Calculated properties

Within r²SCAN, the (110) surface of TiZrCN (P4/mmm) (11.2 Å film) is found to have a surface energy of 1.34 J/m2.
Within SevenNet-l3i5 (machine-learned potential), v_Mo⁰ (site 1 of 3) in TiMo7N8 (P3m1, #156) (32-atom supercell, elemental reference states) is found to have a formation energy of 1.36 eV.
Within PBEsol+D3(BJ), GaAl3PAs3 (Cm) is found to have a calculated band gap of 1.37 eV.
W_Ta in alumotantite (AlTaO4) (1-in-8 replacement) was studied in HSEsol, where its calculated widest gap near the Fermi level equals 2.688 eV, its calculated gap between filled and empty levels equals 1.429 eV, its net spin moment of the cell equals 1 μB and its largest spin moment on one atom equals 0.432 μB.
Within HSE06@PBE, BiSb(11-20) surface (R3m, #160) (film thickness 6.7 Å) is found to have an ionization potential of 4.68 eV.
Within RPBE, eta-AuSn4 (Ccce, #68) is found to have a calculated band gap of 0.00 eV.
A neutral Zn vacancy (site 3 of 3) in MgZn5O6 (R3) (24-atom cell, from the pure elements) was studied in SevenNet-0 (machine-learned potential), where its formation energy equals 5.49 eV.
Within HSE06@PBE, Mg2ZnSi3N6(010) surface (Cm, #8) (film thickness 4.6 Å) is found to have a calculated smallest direct gap of 2.429 eV.
Within GGA-PBE, SnCd2Se2Te(11-20) surface (P3m1, #156) (film thickness 6.3 Å) is found to have a calculated band gap of 0.00 eV.
An atomically thin sheet of SnSSe (Cm, #8) (layer number N = 1) was studied in PBE+D3(BJ), where its formation energy equals -0.36 eV/atom.
Within GGA-PBE, CaZrSb2 (R-3m) is found to have a formation energy of -0.81 eV/atom.
Within DFT-LDA, Fe3Ge(111) surface (Pm-3m, #221) (film thickness 6.2 Å) (remark: doubtful) is found to have a density of states within about 0.2 eV of the Fermi level of 0.662 states/eV per atom and a spin polarisation near the Fermi level of -61.35 %.
Within PBE+D3, an atomically thin sheet of CuSnO2 (P4mm, #99) (3L) (remark: doubtful) is found to have a density of states within about 0.2 eV of the Fermi level of 0.351 states/eV per atom.
Hf substituting for Sc in Sc2O2S (P63/mmc) (1 in 12) was studied in GGA-PBEsol, where its lattice constant a equals 3.520 Å, its lattice constant c equals 12.44 Å, its mean distance from the doped site to its 4 nearest neighbours equals 2.070 Å and its change in volume per atom equals 0.485 %.
Within HSE06@PBE, the (010) surface of RbAlO2 (Pna21) (8.0 Å film) is found to have an ionization potential of 5.88 eV.
Within revTPSS, Sr_Ba in 2H-BaCoO3 (25% Sr doping) (remark: doubtful: the cells may differ in a second way, such as a distortion that only some of them made, so their differences needn't come from the stated change) is found to have a density of states within about 0.4 eV of the Fermi level of 0.388 states/eV per atom.
InBAs2(11-20) surface (R3m, #160) (film thickness 5.7 Å) was studied in DFT-LDA, where its electron affinity equals 3.94 eV.
Within GGA-PBE, the (010) surface of Al3InP2Sb2 (Cm) (4.2 Å film) is found to have an ionization potential of 5.39 eV.
Within PET-OMat-S+D3(BJ) (machine-learned potential), 10H-PbI2 is found to have a formation energy of -0.94 eV/atom. In experiments on PbI2 (CdI2 type, P-3m1), the formation enthalpy is -41.92 kcal/mol, or -0.6059 eV/atom (298 K).
MgHgSeTe(11-20) surface (R3m, #160) (film thickness 4.4 Å) was studied in HSE06@PBE, where its calculated smallest direct gap equals 2.824 eV.
C(111) surface (Fd-3m, #227) (film thickness: 8.2 Å, termination: H) was studied in GGA-PBEsol, where its distance between the film's outermost nuclei other than H equals 6.631 Å and its shortest distance between two atoms other than H equals 1.531 Å.
Within GGA-PBE, Cd_Li in Li2PbTa2O7 (I4/mmm, #139) (1-in-4 replacement) (remark: doubtful: it includes the strain energy of another functional's geometry) is found to have a substitution energy of 3.70 eV.
Within GGA-PBE, a neutral Hf interstitial in Hf (Fm-3m) (27-atom cell) is found to have a largest shift of a host atom of 1.255 Å.
ZrTiO4(100) surface (C2/m, #12) (film thickness 12.1 Å) was studied in GGA-PBEsol, where its ionization potential equals 7.39 eV.
Hf3ZrN2 (Amm2, #38) was studied in SevenNet-0 (machine-learned potential), where its volume equals 15.8 Å³/atom.
Sr2CuO4 (I4/mmm) was studied in DFT-LDA, where its lattice constant a equals 3.792 Å, its lattice constant c equals 12.07 Å, its density equals 5.793 g/cm³, its mean distance to the nearest neighbour equals 2.050 Å and its shortest distance between two atoms equals 1.896 Å. In experiments on it, a = 3.795, c = 12.507 Å (oxygen content 4-δ).
ScGaAl6N8 (P1, #1) was studied in GGA-PBEsol, where its electron effective mass equals 0.30 m_e.
V_P⁰ in chalcopyrite MgSiP2 (supercell size: 32 atoms) was studied in GGA-PBEsol, where its net spin moment of the cell equals 0.924 μB and its largest spin moment on one atom equals 0.088 μB.
rock-salt VC(001) surface (film thickness 14.4 Å) was studied in r²SCAN, where its density of states within about 0.2 eV of the Fermi level equals 0.550 states/eV per atom.
Within GGA-PBE, Hf2RuNi (P4/mmm, #123) is found to have a volume of 16.6 Å³/atom.
Within GGA-PBEsol, Rb2K2Al3GaH16 (C2/m) is found to have a mean distance from Al to its 6 nearest neighbours of 1.764 Å and a mean distance from Ga to its 6 nearest neighbours of 1.789 Å.
Within GGA-PBEsol, Al2MnCu (P4/mmm, #123) is found to have a volume of 12.7 Å³/atom.